Simulation summary

Q: What does HSE06 give for the Li_i–Ti_Hf center in monoclinic hafnia (most favourable atomic arrangement for each defect charge) (remark: the supercell may bias an open shell's anisotropy; not checked against measurements)?
A: The lowest principal value of the force dipole tensor at defect charge q = -1, Fermi level at the top of the valence band (positive when it dilates the crystal) is -1.7 eV, the second-largest principal value of the elastic dipole tensor P_ij at q = -1 with the Fermi level at the valence band edge (positive sign for expansion) is 1.2 eV and the highest principal component of the elastic dipole tensor, P_max (charge state -1, Fermi level at the valence band maximum, positive for expansion of the host) is 9.9 eV.